{"formula": "ordered Ga0.5Al0.5As0.5P0.5", "sg": "I2_12_12_1", "xc": "PW91", "energy of mixing from GaAlAs2 and GaAlP2 in the P-4m2 structure [meV/atom]": 3.876}
{"formula": "Ga2Al2As3P", "sg": "Fmm2", "xc": "HSE06+D4", "remark": "doubtful: it includes the strain energy of another functional's geometry", "energy of mixing from GaAlAs2 and GaAlP2 in the P-4m2 structure [meV/atom]": 3.150}